Simulation summary

SnTiBa2O6 in Amm2, neutral Sn self-interstitial (Sn_i), supercell size: 30 atoms, reference: pure elements | hybrid DFT (HSE06) (remark: doubtful: it includes the strain energy of another functional's geometry) | defect formation energy: 9.78 eV